formula	symmetry	theory	result
YC	No. 12	r2SCAN+rVV10	shear modulus 42 GPa; Young's modulus 104 GPa
SrOs2Be2	No. 139	DFT (r2SCAN)	formation energy 0.16 eV/atom
YMgAl	No. 194	DFT (PBEsol)	bulk modulus 60 GPa
MoBO3	No. 167	PBE0	calculated least direct gap 4.08 eV; density 5.16 g/cm³